Q: What does HSE06 give for Y substituting for La in LaCu2Zn4 (I4/mmm) (1 in 4)?
A: The substitution energy is -0.1 eV.

Task: estimate the PBEsol result for a Ga_In center (site 1 of 2) in Au13In3 (#187) (1/6 substitution) (remark: doubtful).
Answer: substitution energy 0.2 eV

Q: What does HSE06+D3 give for ordered W0.25Mo0.75S0.75Se1.25 (#1)?
A: The calculated widest gap near the Fermi level is 1.499 eV and the calculated gap between filled and empty levels is 1.499 eV.

Q: What does r²SCAN+D3(BJ) give for a neutral Sc_Ge center in Sc5Ge2Te2 (#64) (36-atom simulation cell)?
A: The density of states within about 0.4 eV of the Fermi level is 0.822 states/eV per atom.

Task: estimate the MGGAC result for Cd7SSe2Te4 (#8).
Answer: calculated widest gap near the Fermi level 1.633 eV and calculated gap between filled and empty levels 1.633 eV

Task: estimate the PBEsol result for a neutral Mo_Se center (site 2 of 2) in ordered W0.75Mo0.25SSe0.5Te0.5 (#156) (36-atom supercell, referenced to the pure elements) (remark: doubtful: it includes the strain energy of another functional's geometry).
Answer: formation energy 5.0 eV

Q: What does MACE-MPA-0 (machine-learned potential) give for SrSc4Ni5 (#123)?
A: The elastic constant C44 is 23.45 GPa, the Poisson's ratio (Hill average) is 0.310, the longitudinal speed of sound in a polycrystal is 4.758 km/s, the transverse speed of sound in a polycrystal is 2.496 km/s and the elastic Debye temperature is 320.8 K.

Task: estimate the rev-vdW-DF2 result for AuSb3Se3 (#11).
Answer: density of states within about 0.4 eV of the Fermi level 0.361 states/eV per atom

Q: What does r2SCAN give for ZrNbTi6Si8 (#10)?
A: The density of states within about 0.4 eV of the Fermi level is 0.553 states/eV per atom.

Task: estimate the PBEsol result for MgTi2Nb (#123).
Answer: density of states within about 0.4 eV of the Fermi level 1.264 states/eV per atom

Task: estimate the HSE06@PBE result for CdMg5Te6 (#8).
Answer: calculated band gap 2.8 eV

Task: estimate the SevenNet-0+D3(BJ) (machine-learned potential) result for TeP2O6Cl2 (P-3).
Answer: elastic constant C44 6.82 GPa, highest zone-centre vibration of the computed cell 965.8 cm⁻¹ and Poisson's ratio (Hill average) 0.165

Task: estimate the mBEEF result for Ti6AsPO (#8) (remark: doubtful: it includes the strain energy of another functional's geometry).
Answer: formation energy -1.3 eV/atom

Q: What does HSE06 give for a Pb_Al center in CsAlSe2 (#40) (1/8 substitution)?
A: The calculated widest gap near the Fermi level is 2.281 eV, the calculated gap between filled and empty levels is 1.007 eV, the net spin moment of the cell is 1 μB and the largest spin moment on one atom is 0.215 μB.

Task: estimate the vdW-DF3-opt1 result for the (110) surface of CoNiAs (F-43m) (7.6 Å film).
Answer: density of states within about 0.2 eV of the Fermi level 0.881 states/eV per atom

Q: What does r²SCAN+D3(BJ)-ATM give for a (1 0 0)-oriented surface of Pd7AlGe2 (#139) (d_slab = 4.0 Å)?
A: The density of states within about 0.2 eV of the Fermi level is 0.477 states/eV per atom.

Q: What does PBEsol give for a (11-20)-oriented surface of PdAg5Sn2 (#156) (d_slab = 6.1 Å)?
A: The calculated band gap is 0.0 eV.

Q: What does PBEsol give for a neutral v_Ti center in TiW6 (#166) (28-atom simulation cell)?
A: The density of states within about 0.4 eV of the Fermi level is 0.564 states/eV per atom.

Task: estimate the PET-OMat-S (machine-learned potential) result for a neutral Al vacancy (site 1 of 2) in Y3AlO6 (R-3) (40-atom cell, from the pure elements).
Answer: formation energy 12.1 eV

Q: What does MACE-MPA-0 (machine-learned potential) give for MnFeCo4Pd2Ni8 (#69)?
A: The volume is 12 Å³/atom.

Q: What does r2SCAN give for a (110) film of MgScZr2 (about 9 Å thick)?
A: The density of states within about 0.2 eV of the Fermi level is 1.381 states/eV per atom.

Q: What does mBEEF give for a (1 1 0)-oriented surface of Zn3Al (#123) (d_slab = 5.9 Å)?
A: The work function is 4.6 eV.

Q: What does HISS give for Fe substituting for Pd (site 2 of 2) in Pd2Al (Pnma) (1 in 16)?
A: The density of states within about 0.4 eV of the Fermi level is 0.235 states/eV per atom, the spin polarisation near the Fermi level is -0.44 %, the net spin moment of the cell is 3.802 μB and the largest spin moment on one atom is 3.610 μB.

Task: estimate the HSE06 result for a neutral v_O center in Fr4IrO4 (#12) (36-atom simulation cell) (remark: not the ground state; doubtful).
Answer: calculated widest gap near the Fermi level 1.024 eV

Task: estimate the PBEsol result for a Hf_Ta center in ordered Ta0.5Nb0.5Ru3 (#139) (1/4 substitution) (remark: doubtful: it relaxed to a cell whose proportions differ from the given one's by over 8%).
Answer: substitution energy 0.1 eV

Q: What does r2SCAN give for the (110) surface of MnCoGa (I4mm) (10.4 Å film)?
A: The surface energy is 1.6 J/m2.

Q: What does HSE06 give for a Pd_Ni center (6-fold site) in La7Ni16 (#42) (1/32 substitution)?
A: The substitution energy is -1.0 eV.

Task: estimate the optPBE-vdW result for a sheet of LuHCl (#166) (1-layer).
Answer: calculated band gap 0.0 eV

Task: estimate the HSE06 result for Cu2HgSiS3Se (#8).
Answer: calculated band gap 1.5 eV

Task: estimate the PBEsol result for a Cu_Cd center in hexagonal CdSe (1/18 substitution) (remark: doubtful).
Answer: net spin moment of the cell 0.246 μB and largest spin moment on one atom 0.073 μB

Task: estimate the r²SCAN+SOC result for a (1 0 0)-oriented surface of CaAuAl (#129) (d_slab = 15.0 Å).
Answer: surface energy 1.0 J/m2

Task: estimate the HSE06 result for a (1 0 0)-oriented surface of Mg8Bi (#139) (d_slab = 19.4 Å) (remark: doubtful: it includes the strain energy of another functional's geometry).
Answer: surface energy 0.7 J/m2